First-principles data

r2SCAN ΔSCF predicts that a Ga atom (neighbours O at 1.88, 1.90, 1.93 and 1.99 Å; H at 1.67 Å; nearest metal Zn at 2.93 Å; 1.67 Å from the defect) at interstitial H (charge -1; as H on metal; nearest metals Ga at 1.7 Å, Ga at 2.0 Å, Zn at 2.9 Å, Ga at 2.9 Å and Ga at 3.4 Å) in amorphous InGaZnO4 of low density (5.53 g/cm³) (remark: not checked against measurements; a learned potential made the glass; usually not the lowest form at this charge; includes a lasting rearrangement of the glass; without the cell's charged background, about 0.2 eV higher per unit of positive charge) has a core-electron binding energy shift ΔCEBE of Ga 2p from the Ga mean in the defect-free film of -0.23 eV.